{"formula": "MgCd2Hg2Te5", "sg": "Imm2, orthorhombic", "case": "(010) facet, 6.9 Å thick film", "xc": "r2SCAN meta-GGA", "ionization energy [eV]": 5.30}
{"formula": "Mg3MoN4", "sg": "C2/m, monoclinic", "case": "(001) facet, 12.1 Å thick film", "xc": "r²SCAN+D3(BJ)", "ionization energy [eV]": 4.25}
{"formula": "Te2Se", "case": "neutral Te vacancy (V_Te) (3-fold site) in a sheet, 48-atom supercell", "xc": "GGA-PBEsol", "remark": "doubtful", "ionization energy [eV]": 5.48}
{"formula": "SbAt3", "sg": "R-3", "case": "sheet, 3 layers", "xc": "v2-sregTM", "ionization energy [eV]": 5.75}
{"formula": "TlCuS", "sg": "P4/nmm", "case": "sheet, 2 layers", "xc": "DFT-LDA", "ionization energy [eV]": 3.48}
{"formula": "SrCa2N2", "sg": "P-3m1", "case": "(11-20) surface, 5.9 Å film", "xc": "mBEEF", "ionization energy [eV]": 3.01}
{"formula": "Ga4GeSb2Te", "sg": "I-42m", "case": "(100) surface, 12.1 Å film", "xc": "r2SCAN meta-GGA", "ionization energy [eV]": 4.47}
{"formula": "Ge2AlTaO6", "sg": "R3", "case": "sheet, 2 layers", "xc": "HSE06 hybrid DFT", "remark": "doubtful", "ionization energy [eV]": 6.00}
{"formula": "LiLa2O3H", "sg": "Immm, orthorhombic", "case": "(010) facet, 3.7 Å thick film", "xc": "GGA-PBEsol", "ionization energy [eV]": 4.52}
{"formula": "Mg2C", "sg": "Fm-3m", "case": "(111) surface, 9.4 Å film", "xc": "GGA-PBEsol", "ionization energy [eV]": 3.00}
{"formula": "HfTeSe4", "sg": "P2/m, monoclinic", "case": "two-dimensional crystal, thickness of 3 layers", "xc": "HSE06+D3(BJ)", "ionization energy [eV]": 5.85}
{"formula": "Rb4BeP2", "case": "(11-20)-oriented film, thickness ≈ 9 Å, indices referred to the ordered cell, Sn substituted for the outermost Be", "xc": "HSEsol", "ionization energy [eV]": 2.93}
{"formula": "AuAlS2", "sg": "C2/c, monoclinic", "case": "(001) facet, 11.7 Å thick film", "xc": "GGA-PBEsol", "ionization energy [eV]": 5.61}
{"formula": "CsRbCaCl4", "sg": "I4mm, tetragonal", "case": "(100) facet, 5.3 Å thick film", "xc": "GGA-PBEsol", "ionization energy [eV]": 6.42}
{"formula": "YScO3", "sg": "Pnma", "case": "(001) surface, 8.1 Å film", "xc": "r²SCAN+D3(BJ)", "ionization energy [eV]": 6.08}
{"formula": "AcOH", "sg": "F-43m, cubic", "case": "(110) facet, 10.3 Å thick film", "xc": "HSE06 hybrid DFT", "ionization energy [eV]": 4.76}